| Formula | Space group | Theory | Transverse elastic wave velocity in the polycrystal [km/s] | Debye temperature (elastic) [K] | expt. |
|---|---|---|---|---|---|
| TiNi<sub>2</sub>Zn | Pmmm | optB88-vdW | 2.763 | 397.5 | - |
| Ga<sub>5</sub>AlN<sub>6</sub> | R3 | r²SCAN | 4.540 | 670.8 | - |
| rutile MnF<sub>2</sub> | P4<sub>2</sub>/mnm | r²SCAN | 2.716 | 387.2 | transverse speed of sound 2.802 km/s (rutile, 298 K, isotropic Hill average from single-crystal elastic constants, ultrasonic pulse), Debye temperature 397.5 K (rutile, 298 K, from elastic constants, from Hill average sound velocities at room temperature, ultrasonic pulse) |
| rock-salt HfN | Fm-3m | GGA-PBEsol | 3.473 | 511.7 | Debye temperature 421 K (calorimetric) |
| InAlO<sub>3</sub> | R3 | SevenNet-0+D3(BJ) (machine-learned potential) | 3.565 | 540.5 | - |
| HfNbN<sub>2</sub> | Ama2 | PET-MAD-S 1.6 (machine-learned potential) | 4.050 | 596.2 | - |
| Al<sub>3</sub>PAs<sub>2</sub> | I-4m2 | LDA | 3.654 | 434.8 | - |
| wurtzite AlAs | - | r²SCAN | 3.449 | 402.0 | AlAs (cubic, F-43m): Debye temperature 417 K (300 K) |